Calculated properties

[collision-limit rate theory on r2SCAN-D4//ωB97X-D3(BJ)] gas-phase formation of TiH4 and BH2I from TiH3I and BH3 via ligand exchange (remark: not checked against measurements; no saddle was found, and the real rate may be far lower; the pair may be trapped as a complex): log10 of an upper bound on the rate constant in cm³ molecule⁻¹ s⁻¹ (100 °C, high-pressure limit) = -27.6, log10 of an upper bound on the rate constant in cm³ molecule⁻¹ s⁻¹ (200 °C, high-pressure limit) = -23.7, log10 of an upper bound on the rate constant in cm³ molecule⁻¹ s⁻¹ (300 °C, high-pressure limit) = -21.2, log10 of an upper bound on the rate constant in cm³ molecule⁻¹ s⁻¹ (400 °C, high-pressure limit) = -19.4
[collision-limit rate theory on CCSD(T)//ωB97X-D3(BJ)] the gas-phase protolysis RhCl3 + CH3CH2OH → Rh(CH3CH2O)Cl2 + HCl (remark: the same calculation in ωB97M-V missed its lab check on rates; no saddle was found, and the real rate may be far lower; a ground state's spin is unsure): log10 of an upper bound on the rate constant in cm³ molecule⁻¹ s⁻¹ (100 °C, high-pressure limit) = -10.3, log10 of an upper bound on the rate constant in cm³ molecule⁻¹ s⁻¹ (200 °C, high-pressure limit) = -10.3, log10 of an upper bound on the rate constant in cm³ molecule⁻¹ s⁻¹ (300 °C, high-pressure limit) = -10.3, log10 of an upper bound on the rate constant in cm³ molecule⁻¹ s⁻¹ (400 °C, high-pressure limit) = -10.3
[collision-limit rate theory on PW6B95-D3(BJ)//ωB97X-D3(BJ)] gas-phase formation of CuCl and Al(CH3)2I from CuI and Al(CH3)2Cl via ligand exchange (remark: not checked against measurements; no saddle was found, and the real rate may be far lower; the pair may be trapped as a complex): log10 of an upper bound on the rate constant in cm³ molecule⁻¹ s⁻¹ (100 °C, high-pressure limit) = -17.7, log10 of an upper bound on the rate constant in cm³ molecule⁻¹ s⁻¹ (200 °C, high-pressure limit) = -15.9, log10 of an upper bound on the rate constant in cm³ molecule⁻¹ s⁻¹ (300 °C, high-pressure limit) = -14.8, log10 of an upper bound on the rate constant in cm³ molecule⁻¹ s⁻¹ (400 °C, high-pressure limit) = -13.9
[collision-limit rate theory on r2SCAN-D4//ωB97X-D3(BJ)] gas-phase formation of Ti(CH3)2F2 and Al(CH3)2F from Ti(CH3)F3 and Al(CH3)3 via ligand exchange (remark: not checked against measurements; no saddle was found, and the real rate may be far lower): log10 of an upper bound on the rate constant in cm³ molecule⁻¹ s⁻¹ (100 °C, high-pressure limit) = -10.3, log10 of an upper bound on the rate constant in cm³ molecule⁻¹ s⁻¹ (200 °C, high-pressure limit) = -10.0, log10 of an upper bound on the rate constant in cm³ molecule⁻¹ s⁻¹ (300 °C, high-pressure limit) = -9.8, log10 of an upper bound on the rate constant in cm³ molecule⁻¹ s⁻¹ (400 °C, high-pressure limit) = -9.7
[collision-limit rate theory on r2SCAN-D4//ωB97X-D3(BJ)] gas-phase reaction Al(CH3CH(CH3)O)(CH3)2 + Si(OH)2(OSiH3)2 → Al(OSi(OH)(OSiH3)2)(CH3)2 + CH3CH(CH3)OH, second reactant: a molecular model of a geminal silanol; surface modeled: silica (remark: not checked against measurements; no saddle was found, and the real rate may be far lower; the pair has a much lower bound form, so the molecule may stay on the site instead; the new group bends back onto the metal, which a surface may not allow): log10 of an upper bound on the rate constant in cm³ molecule⁻¹ s⁻¹ (100 °C, high-pressure limit) = -9.6, log10 of an upper bound on the rate constant in cm³ molecule⁻¹ s⁻¹ (200 °C, high-pressure limit) = -9.5, log10 of an upper bound on the rate constant in cm³ molecule⁻¹ s⁻¹ (300 °C, high-pressure limit) = -9.5, log10 of an upper bound on the rate constant in cm³ molecule⁻¹ s⁻¹ (400 °C, high-pressure limit) = -9.5
[collision theory for hard spheres 5 Å across] gas-phase formation of Ta(CH3)Cl4 and In(CH3)2Cl from TaCl5 and In(CH3)3 via ligand exchange (remark: not checked against measurements; no saddle was found, and the real rate may be far lower): log10 of an upper bound on the rate constant in cm³ molecule⁻¹ s⁻¹ (100 °C, high-pressure limit) = -9.7, log10 of an upper bound on the rate constant in cm³ molecule⁻¹ s⁻¹ (200 °C, high-pressure limit) = -9.6, log10 of an upper bound on the rate constant in cm³ molecule⁻¹ s⁻¹ (300 °C, high-pressure limit) = -9.6, log10 of an upper bound on the rate constant in cm³ molecule⁻¹ s⁻¹ (400 °C, high-pressure limit) = -9.6
[collision-limit rate theory on r2SCAN-D4//ωB97X-D3(BJ)] gas-phase formation of Ti(CH3)4 and Al(CH3)2I from Ti(CH3)3I and Al(CH3)3 via ligand exchange (remark: not checked against measurements; no saddle was found, and the real rate may be far lower): log10 of an upper bound on the rate constant in cm³ molecule⁻¹ s⁻¹ (100 °C, high-pressure limit) = -13.8, log10 of an upper bound on the rate constant in cm³ molecule⁻¹ s⁻¹ (200 °C, high-pressure limit) = -12.8, log10 of an upper bound on the rate constant in cm³ molecule⁻¹ s⁻¹ (300 °C, high-pressure limit) = -12.1, log10 of an upper bound on the rate constant in cm³ molecule⁻¹ s⁻¹ (400 °C, high-pressure limit) = -11.7
[collision-limit rate theory on PBE0-D3(BJ)//ωB97X-D3(BJ)] gas-phase reaction HfH3I + H2 → HfH4 + HI (remark: the same calculation in ωB97M-V missed its lab check on rates; no saddle was found, and the real rate may be far lower): log10 of an upper bound on the rate constant in cm³ molecule⁻¹ s⁻¹ (100 °C, high-pressure limit) = -35.9, log10 of an upper bound on the rate constant in cm³ molecule⁻¹ s⁻¹ (200 °C, high-pressure limit) = -30.3, log10 of an upper bound on the rate constant in cm³ molecule⁻¹ s⁻¹ (300 °C, high-pressure limit) = -26.6, log10 of an upper bound on the rate constant in cm³ molecule⁻¹ s⁻¹ (400 °C, high-pressure limit) = -24.0
[collision-limit rate theory on PBE0-D3(BJ)//ωB97X-D3(BJ)] gas-phase formation of TiH2Br2 and AlH2Br from TiHBr3 and AlH3 via ligand exchange (remark: not checked against measurements; no saddle was found, and the real rate may be far lower; the pair may be trapped as a complex): log10 of an upper bound on the rate constant in cm³ molecule⁻¹ s⁻¹ (100 °C, high-pressure limit) = -13.7, log10 of an upper bound on the rate constant in cm³ molecule⁻¹ s⁻¹ (200 °C, high-pressure limit) = -12.4, log10 of an upper bound on the rate constant in cm³ molecule⁻¹ s⁻¹ (300 °C, high-pressure limit) = -11.6, log10 of an upper bound on the rate constant in cm³ molecule⁻¹ s⁻¹ (400 °C, high-pressure limit) = -11.0
[collision-limit rate theory on r2SCAN-D4//ωB97X-D3(BJ)] ZnCl2(g) + (CH3)2NNH2(g) → Zn(CH3N(CH3)NH)Cl(g) + HCl(g) (remark: the same calculation in ωB97M-V missed its lab check on rates; no saddle was found, and the real rate may be far lower): log10 of an upper bound on the rate constant in cm³ molecule⁻¹ s⁻¹ (100 °C, high-pressure limit) = -23.1, log10 of an upper bound on the rate constant in cm³ molecule⁻¹ s⁻¹ (200 °C, high-pressure limit) = -20.2, log10 of an upper bound on the rate constant in cm³ molecule⁻¹ s⁻¹ (300 °C, high-pressure limit) = -18.3, log10 of an upper bound on the rate constant in cm³ molecule⁻¹ s⁻¹ (400 °C, high-pressure limit) = -17.0
[collision theory for hard spheres 5 Å across] RhCl(CO)2 + GeH2 → Rh(GeH2Cl)(CO)2 (insertion, gas phase) (remark: not checked against measurements; no saddle was found, and the real rate may be far lower; may be far slower at low pressure): log10 of an upper bound on the rate constant in cm³ molecule⁻¹ s⁻¹ (100 °C, high-pressure limit) = -9.5, log10 of an upper bound on the rate constant in cm³ molecule⁻¹ s⁻¹ (200 °C, high-pressure limit) = -9.5, log10 of an upper bound on the rate constant in cm³ molecule⁻¹ s⁻¹ (300 °C, high-pressure limit) = -9.4, log10 of an upper bound on the rate constant in cm³ molecule⁻¹ s⁻¹ (400 °C, high-pressure limit) = -9.4
[collision theory for hard spheres 5 Å across] ligand-exchange reaction RhCl3 + Al(N(CH3)2)3 → Rh(N(CH3)2)Cl2 + Al(N(CH3)2)2Cl in the gas phase (remark: not checked against measurements; no saddle was found, and the real rate may be far lower; needs a change of spin, so may be far slower; the pair may be trapped as a complex): log10 of an upper bound on the rate constant in cm³ molecule⁻¹ s⁻¹ (100 °C, triplet path, high-pressure limit) = -9.6, log10 of an upper bound on the rate constant in cm³ molecule⁻¹ s⁻¹ (200 °C, triplet path, high-pressure limit) = -9.6, log10 of an upper bound on the rate constant in cm³ molecule⁻¹ s⁻¹ (300 °C, triplet path, high-pressure limit) = -9.5, log10 of an upper bound on the rate constant in cm³ molecule⁻¹ s⁻¹ (400 °C, triplet path, high-pressure limit) = -9.5
[collision-limit rate theory on r2SCAN-D4//ωB97X-D3(BJ)] the gas-phase ligand exchange TiHBr3 + BH3 → TiH2Br2 + BH2Br (remark: not checked against measurements; no saddle was found, and the real rate may be far lower; the pair may be trapped as a complex): log10 of an upper bound on the rate constant in cm³ molecule⁻¹ s⁻¹ (100 °C, high-pressure limit) = -24.6, log10 of an upper bound on the rate constant in cm³ molecule⁻¹ s⁻¹ (200 °C, high-pressure limit) = -21.0, log10 of an upper bound on the rate constant in cm³ molecule⁻¹ s⁻¹ (300 °C, high-pressure limit) = -18.7, log10 of an upper bound on the rate constant in cm³ molecule⁻¹ s⁻¹ (400 °C, high-pressure limit) = -17.0
[collision-limit rate theory on PW6B95-D3(BJ)//ωB97X-D3(BJ)] the gas-phase protolysis Sn(CH3O)Cl + CH3OH → Sn(CH3O)2 + HCl (remark: the same calculation in ωB97M-V missed its lab check on rates; no saddle was found, and the real rate may be far lower): log10 of an upper bound on the rate constant in cm³ molecule⁻¹ s⁻¹ (100 °C, high-pressure limit) = -20.3, log10 of an upper bound on the rate constant in cm³ molecule⁻¹ s⁻¹ (200 °C, high-pressure limit) = -18.2, log10 of an upper bound on the rate constant in cm³ molecule⁻¹ s⁻¹ (300 °C, high-pressure limit) = -16.8, log10 of an upper bound on the rate constant in cm³ molecule⁻¹ s⁻¹ (400 °C, high-pressure limit) = -15.8
[collision-limit rate theory on CCSD(T)//ωB97X-D3(BJ)] the gas-phase protolysis Al(OH)2Cl + H2O → Al(OH)3 + HCl (remark: the same calculation in ωB97M-V missed its lab check on rates; no saddle was found, and the real rate may be far lower): log10 of an upper bound on the rate constant in cm³ molecule⁻¹ s⁻¹ (100 °C, high-pressure limit) = -12.9, log10 of an upper bound on the rate constant in cm³ molecule⁻¹ s⁻¹ (200 °C, high-pressure limit) = -12.3, log10 of an upper bound on the rate constant in cm³ molecule⁻¹ s⁻¹ (300 °C, high-pressure limit) = -11.8, log10 of an upper bound on the rate constant in cm³ molecule⁻¹ s⁻¹ (400 °C, high-pressure limit) = -11.5
[collision-limit rate theory on PBE0-D3(BJ)//ωB97X-D3(BJ)] gas-phase ligand exchange Cu(dmap)2 + SiH3N(CH3)2 → Cu(N(CH3)2)(dmap) + SiH3OCH(CH2N(CH3)2)(CH3), dmap: 1-dimethylamino-2-propoxide (remark: not checked against measurements; no saddle was found, and the real rate may be far lower; a second search found a slower path, over a saddle): log10 of an upper bound on the rate constant in cm³ molecule⁻¹ s⁻¹ (100 °C, high-pressure limit) = -14.6, log10 of an upper bound on the rate constant in cm³ molecule⁻¹ s⁻¹ (200 °C, high-pressure limit) = -13.1, log10 of an upper bound on the rate constant in cm³ molecule⁻¹ s⁻¹ (300 °C, high-pressure limit) = -12.2, log10 of an upper bound on the rate constant in cm³ molecule⁻¹ s⁻¹ (400 °C, high-pressure limit) = -11.6
[collision-limit rate theory on PBE0-D3(BJ)//ωB97X-D3(BJ)] the gas-phase ligand exchange NbH2Cl3 + BH3 → NbH3Cl2 + BH2Cl (remark: not checked against measurements; no saddle was found, and the real rate may be far lower; the pair may be trapped as a complex): log10 of an upper bound on the rate constant in cm³ molecule⁻¹ s⁻¹ (100 °C, high-pressure limit) = -13.0, log10 of an upper bound on the rate constant in cm³ molecule⁻¹ s⁻¹ (200 °C, high-pressure limit) = -12.1, log10 of an upper bound on the rate constant in cm³ molecule⁻¹ s⁻¹ (300 °C, high-pressure limit) = -11.5, log10 of an upper bound on the rate constant in cm³ molecule⁻¹ s⁻¹ (400 °C, high-pressure limit) = -11.0
[collision-limit rate theory on PW6B95-D3(BJ)//ωB97X-D3(BJ)] gas-phase reaction Sc(NH2)Cl2 + NH3 → Sc(NH2)2Cl + HCl (remark: the same calculation in ωB97M-V missed its lab check on rates; no saddle was found, and the real rate may be far lower; the pair may be trapped as a complex): log10 of an upper bound on the rate constant in cm³ molecule⁻¹ s⁻¹ (100 °C, high-pressure limit) = -24.7, log10 of an upper bound on the rate constant in cm³ molecule⁻¹ s⁻¹ (200 °C, high-pressure limit) = -21.4, log10 of an upper bound on the rate constant in cm³ molecule⁻¹ s⁻¹ (300 °C, high-pressure limit) = -19.1, log10 of an upper bound on the rate constant in cm³ molecule⁻¹ s⁻¹ (400 °C, high-pressure limit) = -17.6
[collision-limit rate theory on PBE0-D3(BJ)//ωB97X-D3(BJ)] gas-phase reaction Al(CH3)2Cl + CH3SH → Al(CH3S)(CH3)2 + HCl (remark: the same calculation in ωB97M-V missed its lab check on rates; no saddle was found, and the real rate may be far lower): log10 of an upper bound on the rate constant in cm³ molecule⁻¹ s⁻¹ (100 °C, high-pressure limit) = -18.5, log10 of an upper bound on the rate constant in cm³ molecule⁻¹ s⁻¹ (200 °C, high-pressure limit) = -16.7, log10 of an upper bound on the rate constant in cm³ molecule⁻¹ s⁻¹ (300 °C, high-pressure limit) = -15.6, log10 of an upper bound on the rate constant in cm³ molecule⁻¹ s⁻¹ (400 °C, high-pressure limit) = -14.8
[collision-limit rate theory on r2SCAN-D4//ωB97X-D3(BJ)] gas-phase formation of TaH3(CH3O)2 and BH2OCH3 from TaH2(CH3O)3 and BH3 via ligand exchange (remark: not checked against measurements; no saddle was found, and the real rate may be far lower; the pair may be trapped as a complex): log10 of an upper bound on the rate constant in cm³ molecule⁻¹ s⁻¹ (100 °C, high-pressure limit) = -9.3, log10 of an upper bound on the rate constant in cm³ molecule⁻¹ s⁻¹ (200 °C, high-pressure limit) = -9.2, log10 of an upper bound on the rate constant in cm³ molecule⁻¹ s⁻¹ (300 °C, high-pressure limit) = -9.2, log10 of an upper bound on the rate constant in cm³ molecule⁻¹ s⁻¹ (400 °C, high-pressure limit) = -9.1
[collision-limit rate theory on r2SCAN-D4//ωB97X-D3(BJ)] gas-phase protolysis Cu(hfac)(cod) + CH3OH → Cu(CH3O)(cod) + Hhfac, Hhfac: hexafluoroacetylacetone (enol), cod: 1,5-cyclooctadiene, hfac: hexafluoroacetylacetonate (remark: the same calculation in ωB97M-V missed its lab check on rates; no saddle was found, and the real rate may be far lower): log10 of an upper bound on the rate constant in cm³ molecule⁻¹ s⁻¹ (100 °C, high-pressure limit) = -28.6, log10 of an upper bound on the rate constant in cm³ molecule⁻¹ s⁻¹ (200 °C, high-pressure limit) = -24.2, log10 of an upper bound on the rate constant in cm³ molecule⁻¹ s⁻¹ (300 °C, high-pressure limit) = -21.3, log10 of an upper bound on the rate constant in cm³ molecule⁻¹ s⁻¹ (400 °C, high-pressure limit) = -19.3
[collision-limit rate theory on CCSD(T)//ωB97X-D3(BJ)] gas-phase formation of TaH3Br2 and BH2Br from TaH2Br3 and BH3 via ligand exchange (remark: not checked against measurements; no saddle was found, and the real rate may be far lower; the pair may be trapped as a complex): log10 of an upper bound on the rate constant in cm³ molecule⁻¹ s⁻¹ (100 °C, high-pressure limit) = -17.0, log10 of an upper bound on the rate constant in cm³ molecule⁻¹ s⁻¹ (200 °C, high-pressure limit) = -15.0, log10 of an upper bound on the rate constant in cm³ molecule⁻¹ s⁻¹ (300 °C, high-pressure limit) = -13.7, log10 of an upper bound on the rate constant in cm³ molecule⁻¹ s⁻¹ (400 °C, high-pressure limit) = -12.7
[collision-limit rate theory on ωB97M-V//ωB97X-D3(BJ)] gas-phase formation of Sc(C2H5)2Br and Zn(C2H5)Br from Sc(C2H5)Br2 and Zn(C2H5)2 via ligand exchange (remark: not checked against measurements; no saddle was found, and the real rate may be far lower): log10 of an upper bound on the rate constant in cm³ molecule⁻¹ s⁻¹ (100 °C, high-pressure limit) = -16.4, log10 of an upper bound on the rate constant in cm³ molecule⁻¹ s⁻¹ (200 °C, high-pressure limit) = -15.0, log10 of an upper bound on the rate constant in cm³ molecule⁻¹ s⁻¹ (300 °C, high-pressure limit) = -14.1, log10 of an upper bound on the rate constant in cm³ molecule⁻¹ s⁻¹ (400 °C, high-pressure limit) = -13.4
[collision-limit rate theory on ωB97M-V//ωB97X-D3(BJ)] gas-phase reaction TiH(CH3)Cl2 + H2 → TiH2(CH3)Cl + HCl (remark: this method missed its lab check on rates; no saddle was found, and the real rate may be far lower): log10 of an upper bound on the rate constant in cm³ molecule⁻¹ s⁻¹ (100 °C, high-pressure limit) = -34.2, log10 of an upper bound on the rate constant in cm³ molecule⁻¹ s⁻¹ (200 °C, high-pressure limit) = -28.6, log10 of an upper bound on the rate constant in cm³ molecule⁻¹ s⁻¹ (300 °C, high-pressure limit) = -25.0, log10 of an upper bound on the rate constant in cm³ molecule⁻¹ s⁻¹ (400 °C, high-pressure limit) = -22.4